GGA-PBEsol gives neutral antisite Se on the W sublattice in WSeTe (P-3m1) (periodic cell with 24 atoms) a theoretical gap between filled and empty levels of 0.000 eV. GGA-PBE predicts that the neutral W vacancy in WMo2Si6 (C222) (periodic cell with 36 atoms) has a theoretical gap between filled and empty levels of 0.000 eV. HSE03 predicts that neutral antisite Pb on the Si sublattice (next to 3 Ge and 1 Pb) in ordered Sn0.5Si1.5Ge3Pb (P31m) (periodic cell with 36 atoms) (remark: doubtful) has a theoretical gap between filled and empty levels of 0.143 eV. LDA gives a neutral P vacancy (next to 3 Al and 1 Ga) in Al7GaP4As4 (Pmm2) (32-atom cell) a theoretical gap between filled and empty levels of 0.000 eV. PBE0@PBE gives a S-on-I substitution in CaH12O6I2 (P321) (1-in-4 replacement) a theoretical gap between filled and empty levels of 2.336 eV, a net spin moment of the cell of 1 μB and a largest spin moment on one atom of 0.380 μB. GGA-PBE gives an As-on-Se substitution (site 1 of 2) in Cu2ZnSnSSe3 (Cm) (1-in-12 replacement) a theoretical gap between filled and empty levels of 0.000 eV. HSE06 gives a H-on-O substitution in rubidium fluorosulfite (P2_1/m) (H doping level: 12.5%) a theoretical gap between filled and empty levels of 2.702 eV, a net spin moment of the cell of 1 μB and a largest spin moment on one atom of 0.217 μB. PBE+D3(BJ) gives the neutral W vacancy in ordered W0.5Mo0.5S1.5Se0.5 (P3m1) (periodic cell with 24 atoms) a theoretical gap between filled and empty levels of 0.000 eV. GGA-PBE gives neutral antisite S on the W sublattice (next to 5 S and 1 Se) in a sheet of W2MoS5Se (periodic cell with 27 atoms) a theoretical gap between filled and empty levels of 0.351 eV. optB88-vdW gives neutral antisite Ga on the In sublattice in InGaS3 (R32) (periodic cell with 30 atoms) (remark: doubtful) a theoretical gap between filled and empty levels of 0.000 eV. r²SCAN gives Sn substituting for As (site 6 of 6) in In3Ga2AlAs6 (P3m1) (1 in 18) a theoretical gap between filled and empty levels of 0.000 eV. HSE06 gives the neutral Ge vacancy (next to 3 Ge and 1 Sn) in ordered Sn0.25Ge0.75 (P6_3mc) (periodic cell with 32 atoms) (remark: doubtful: the moment doesn't fit the electron count, so bands are partly filled on this k-mesh) a theoretical gap between filled and empty levels of 0.000 eV, a net spin moment of the cell of 0.983 μB and a largest spin moment on one atom of 0.191 μB. GGA-PBEsol predicts that an O-on-N substitution (site 4 of 4) in YSc7N8 (R-3m) (O doping level: 12.5%) has a theoretical gap between filled and empty levels of 0.000 eV. vdW-DF-cx predicts that silver tetrafluoroaurate (I4/mcm) has a theoretical gap between filled and empty levels of 0.763 eV. GGA-PBEsol predicts that an Al-on-Ge substitution in a sheet of germanium(II) selenide (Al doping level: 25%) has a theoretical gap between filled and empty levels of 0.000 eV. HSE06 gives a neutral N interstitial in ordered Sc0.6In0.4N (C2/m) (periodic cell with 30 atoms) a theoretical gap between filled and empty levels of 1.208 eV, a net spin moment of the cell of 1 μB and a largest spin moment on one atom of 0.276 μB. rSCAN gives ordered Sn0.125Si0.875 (R3m) a theoretical gap between filled and empty levels of 0.054 eV. PBE+D3(BJ) predicts that a Si-on-Ga substitution (site 1 of 2) in ordered In0.2Ga0.4Al0.4As (R3m) (Si doping level: 16.7%) has a theoretical gap between filled and empty levels of 0.000 eV. GGA-PBEsol gives an O-on-N substitution (site 1 of 5) in YSc3AlN5 (R3m) (1-in-15 replacement) a theoretical gap between filled and empty levels of 0.000 eV. r²SCAN gives In2CTe (R3m) (-1% biaxial strain in the (0001) plane, indexed on the ordered cell) a theoretical gap between filled and empty levels of 0.000 eV. GGA-PBEsol gives a Ti-on-Ta substitution in ordered Ta0.5Nb0.5P (Imm2) (Ti doping level: 11.1%) a theoretical gap between filled and empty levels of 0.000 eV. HSEsol predicts that the neutral S vacancy (next to 3 Ga) in ordered In0.25Ga0.75Se0.5S0.5 (P3m1) (periodic cell with 32 atoms) has a theoretical gap between filled and empty levels of 0.715 eV. HSE06 predicts that neutral antisite Os on the P sublattice in marcasite-type osmium diphosphide (Pnnm) (periodic cell with 24 atoms) (remark: doubtful: the moment doesn't fit the electron count, so bands are partly filled on this k-mesh) has a theoretical gap between filled and empty levels of 0.000 eV, a net spin moment of the cell of 1.25 μB and a largest spin moment on one atom of 0.942 μB. PBE+D3(BJ) predicts that the neutral Te vacancy (site 4 of 6) in BiSb3Te6 (Cm) (periodic cell with 30 atoms) has a theoretical gap between filled and empty levels of 0.143 eV. PBE+D3(BJ) gives the neutral Ga vacancy (site 3 of 4) in ordered GaTe0.25Se0.5S0.25 (P3m1) (periodic cell with 32 atoms) a theoretical gap between filled and empty levels of 0.000 eV. HSE06@PBE gives the neutral Ge vacancy in MgZnGeO4 (I2_12_12_1) (periodic cell with 28 atoms) a theoretical gap between filled and empty levels of 2.362 eV, a net spin moment of the cell of 4 μB and a largest spin moment on one atom of 0.480 μB. PBE+D3(BJ) gives a neutral Te vacancy (site 1 of 4) in InGa3Te4 (P3m1) (32-atom cell) a theoretical gap between filled and empty levels of 0.000 eV. r²SCAN gives the neutral As vacancy (next to 1 Al and 3 Ga) in GaAl2As3 (P3m1) (periodic cell with 24 atoms) a theoretical gap between filled and empty levels of 0.000 eV. HSE06 gives a Ga-on-Pb substitution in tetragonal lead(II) titanate (Ga doping level: 12.5%) a theoretical gap between filled and empty levels of 1.558 eV, a net spin moment of the cell of 1 μB and a largest spin moment on one atom of 0.421 μB. GGA-PBEsol gives a Zn-on-Ga substitution (next to 4 As) in Ga2AlNAs2 (Imm2) (1-in-10 replacement) a theoretical gap between filled and empty levels of 0.000 eV. GGA-PBE gives a substitutional P impurity in a sheet of carbon (P doping level: 2.08%) a theoretical gap between filled and empty levels of 0.000 eV. LDA gives Ga4SbAs3 (P-43m) a theoretical gap between filled and empty levels of 0.000 eV.